Simulation summary

- wurtzite GaN, zinc–boron defect pair ($\mathrm{Zn_{Ga}}$–$\mathrm{B_{Ga}}$), charge 0, spin 1/2, about C1 symmetry, nucleus: Ga with 4 N at 1.92 to 1.94 Å, 1.94 Å from the atom with the most spin: r2SCAN on HSE06 geometries ⁶⁹Ga quadrupole coupling constant 11.1 MHz, N↑ − N↓ in the atom's Voronoi cell -0.004 electrons
- β-Ga2O3 in C2/m, Re on Ga's site, charge +1, spin 3/2, on the Ga site with 6 O at a mean 2.00 Å, about Cs symmetry, nucleus: Ga with 4 O at 1.82 to 1.85 Å, 3.39 Å from the atom with the most spin, mean of 2 alike: DD-PBE0 on HSE06 geometries ⁶⁹Ga quadrupole coupling constant -20.8 MHz, N↑ − N↓ in the atom's Voronoi cell 0.005 electrons